[HSE] LiNi2Si (Fm-3m, no. 225), r2SCAN-optimized geometry: G/A (ballistic) across (001) = 1.13 ×10¹⁵ S/m², G/A (ballistic) across (110) = 1.18 ×10¹⁵ S/m², G/A (ballistic) across (111) = 1.23 ×10¹⁵ S/m²
[GGA-PBEsol] NbVP (Pnma, no. 62), r²SCAN geometry, b < a < c setting: G/A (ballistic) across (111) = 0.635 ×10¹⁵ S/m²